Calculated properties

## hydroxylated α-Al2O3(1-102), with 4.1 terminal OH and 4.1 bridging OH per nm², after replacing 5.8 OH per nm² by F, 1.22 nm² supercell
r2SCAN+rVV10 results
remark: a rebuilt layer, which a real surface needn't reach; the starting surface has a lower form
change in the vacuum level from the unmodified surface, with potentials aligned deep in the slab: 1.02 eV

## amorphous oxide of In and Ga in the atomic ratio 3:1, O atom (bonded to 3 In and 1 Ga; 3.42 Å from the defect) at an O vacancy (charge +2; the missing O was bonded to 3 In; nearest metals In at 2.2 Å, In at 2.3 Å, In at 2.4 Å, Ga at 3.6 Å and Ga at 3.8 Å)
LAK on r2SCAN geometries results
remark: such values missed their lab check; a learned potential made the glass; includes a lasting rearrangement of the glass
¹⁷O C_Q: -2.22 MHz

## zinc-blende GaP (space group F-43m), Sb on Ga's site, net spin 1 μB at charge +1 and 0 μB at charge 0
DD-r2SCAN results
remark: such values missed their lab check
free-to-bound emission linewidth at 0 K (electron capture in charge state +1): 0.12 eV
emission FWHM at 0 K for hole capture in charge state 0: 0.16 eV

## the aqueous cleavage of the Si-O bond of SiF3-OSi(OH)3 (a cluster model of SiO2) by HF2⁻, no further explicit waters, etchant at 1 mol/L, associative path
DLPNO-CCSD(T)/CBS//B3LYP-D4 plus ωB97M-V/SMD solvation results
remark: this method missed its lab check; with so few waters the separated reactants lie too high, so the etchant seems too reactive
Gibbs free energy of the reactant complex relative to the separated reactants at 25 °C: -8.2 kJ mol⁻¹
free energy of TS1 (Si–F formation with H transfer) relative to the isolated reactants at 25 °C: 3.9 kJ mol⁻¹
Gibbs free energy of the first intermediate (adduct) relative to the separated reactants at 25 °C: -32.9 kJ mol⁻¹
relative Gibbs energy of TS2 (Si-F formation and H transfer, 25 °C, separated reactants = 0): 33.5 kJ mol⁻¹
free energy of intermediate 2 (an adduct) with respect to the isolated reactants at 25 °C: -45.3 kJ mol⁻¹
free energy of the third transition state (Si-O bond breaking) with respect to the isolated reactants at 25 °C: -42.1 kJ mol⁻¹

## amorphous oxide of In and Zn in the atomic ratio 1:3, In atom (bonded to 6 O; 3.05 Å from the defect) at interstitial H (charge -1; as a hydroxyl; nearest metals In at 2.4 Å, In at 2.5 Å, Zn at 2.6 Å, Zn at 2.8 Å and In at 3.0 Å)
r2SCAN meta-GGA results
remark: such values missed their lab check, which had only other elements; a learned potential made the glass; it may ionize in a larger cell; metals trap two of the electrons, and in HSE06 such forms are almost never as stable as charge +1
¹¹⁵In C_Q: 203 MHz
η (EFG): 0.42

## individual Y atom on the (110) surface of Rh
transition-state theory on RPBE with PBEsol's prefactor results
remark: the same calculation in r2SCAN+rVV10 missed its lab check on barriers
per-path rate constant for hopping in the direction with the second-lowest barrier at 25 °C: 2.2e-07 s⁻¹
per-path rate constant for hopping in the direction with the second-lowest barrier at 100 °C: 0.0013 s⁻¹
per-path rate constant for hopping in the direction with the second-lowest barrier at 250 °C: 27 s⁻¹
per-path rate constant for hopping in the direction with the second-lowest barrier at 400 °C: 6600 s⁻¹

## wurtzite AlN (space group P63mc), Zr on Al's site next to a vacancy of Al, charge -1, spin 1/2, about C1 symmetry, nucleus: N with 4 Al at 1.89 to 1.90 Å, 2.89 Å from the atom with the most spin, the lower in isotropic coupling's size of 2 such
r2SCAN on HSE06 geometries results
¹⁴N nuclear quadrupole coupling constant: -0.04 MHz
spin density integrated over the atom's Voronoi cell: 0.035 electrons

## zinc-blende ZnS (space group F4̄3m), point defect Mgᵢ
DD-RSH-CAM results
remark: a lower state may be missing; this method missed its lab check
(+1/+2) charge transition level above the VBM: 3.81 eV
(+1/+2) charge transition level below the CBM: 0.28 eV

## thermal ALD of CuAl2 on Al/Cu-terminated θ-CuAl2(101) from Cu(hfac)(cod), then AlH(CH3)2, doses: 10 Pa for 2 s then 100 Pa for 10 s, with 5 s purges, cod: 1,5-cyclooctadiene, hfac: hexafluoroacetylacetonate
a mean-field microkinetic model on r2SCAN+rVV10//rev-vdW-DF2 (worse than guessing on published processes) results
remark: this model missed its lab check; the precursor already loosens a ligand as it lands; the model has no sink for the precursor's carbon, so any that stays limits growth; saturation is unsure, as dense layers rebuild the surface; no growth of CuAl2, with solid C favoured; that may be false, as this functional puts deposition too far uphill; the co-reactant alone keeps depositing its own metal
net growth per cycle (GPC) of Al at 200 °C: 0.00 atoms/nm²
net growth per cycle (GPC) of Cu at 200 °C: 0.00 atoms/nm²

## c-boron nitride, O_N–C_B complex, charge -1, spin 1/2, about Cs symmetry, nucleus: N with 4 B at 1.52 to 1.57 Å, 3.53 Å from the atom with the most spin, mean of 2 alike
HSE06 hybrid DFT results
isotropic part of the nitrogen-14 hyperfine tensor: 6.16 MHz
nitrogen-14 anisotropic hyperfine parameter (A∥ − a)/2: 0.47 MHz
¹⁴N nuclear quadrupole coupling constant: -0.39 MHz
quadrupole asymmetry parameter: 0.15
spin density integrated over the atom's Voronoi cell: 0.008 electrons
net s-electron spin within the atom's projector augmented-wave sphere: 0.002 electrons

## polar orthorhombic (Pca21) ZrO₂ with Ba on 6.25% of the cation sites and Nb on 12.5% of the cation sites, zero stress, single Zr₂₆Nb₄Ba₂O₆₄ SQS, homogeneous polarization switching via Pbcm, O ions crossing the cation planes
HSE06 on r2SCAN+rVV10 geometries results
calculated band gap (at the transition state): 4.30 eV

## amorphous In-Ga-Zn-O (In:Ga:Zn = 3:2:1), In atom (with a share of the trapped electrons; neighbours O at 2.13, 2.14, 2.35, 2.37 and 2.48 Å; nearest metal In at 2.98 Å; 5.54 Å from the defect) at interstitial H (charge -1; as a hydroxyl; nearest metals Ga at 2.5 Å, Ga at 2.6 Å, Ga at 2.6 Å, In at 2.8 Å and In at 2.8 Å)
LAK on r2SCAN geometries results
remark: such values missed their lab check, which had only other elements; a learned potential made the glass; it may ionize in a larger cell; metals trap two of the electrons, and in HSE06 such forms are almost never as stable as charge +1; includes a lasting rearrangement of the glass
¹¹⁵In C_Q: 213 MHz
η (EFG): 0.40

## O vacancy near the interface of SiO₂ on the polar faces of GaN, 2.5 Å from the Ga-face GaN (0001) interface (interface 1) into the amorphous SiO₂
HISS results
remark: one site in one model; a metastable level in HSE06; the same calculation in HSE06 missed its lab check
ε(+1/0) − E_VBM, GaN: 1.30 eV

## diamond-cubic germanium, P_Ge–As_Ge complex, total spin moment of 0 μB in the +2 charge state and 1 μB in the +1 charge state
DD-r2SCAN results
remark: the pair isn't bound at some charges; from an extrapolated curve; such values missed their lab check
energy released on relaxing charge state +1 from the equilibrium geometry of charge state +2 to its own: 0.22 eV
S (q = +1, from the q = +2 geometry): 15

## amorphous oxide of In and Ga in the atomic ratio 1:5, Ga atom (bonded to 5 O; to 4 O without the defect; 2.29 Å from the defect) at interstitial H (charge -1; as a hydroxyl; nearest metals Ga at 2.3 Å, Ga at 2.7 Å, Ga at 2.7 Å, Ga at 2.7 Å and In at 2.8 Å)
HSE06 on r2SCAN geometries results
remark: such values missed their lab check; a learned potential made the glass; metals trap two of the electrons, and in HSE06 such forms are almost never as stable as charge +1; includes a lasting rearrangement of the glass
⁷¹Ga quadrupolar coupling constant C_Q: 9.5 MHz

## W(110) (clean surface), surface W atom (bonded to 10 W, and to F and S of the adsorbate; 0.1 Å above the adsorbate-free surface's top heavy atom) beside reacted SF4 (split into S (on W) and 4 × F (on W)), adsorbed at a surface density of 0.88 × 10¹⁴ per cm²
r2SCAN+rVV10 results
remark: other products may be lower
shortest W–W bond length: 2.67 Å
longest W–W bond length: 3.33 Å
bond length between surface W and adsorbate F: 2.19 Å
bond length between surface W and adsorbate S: 2.90 Å